When NaRuS$_2$ in P-3m1 is calculated with r²SCAN-L, the volume is 18 Å³/atom. When C16H22O8 in P-1 is calculated with r²SCAN+D3(BJ), the lowest optical phonon at the zone centre (negative if imaginary) is 51.38 cm⁻¹.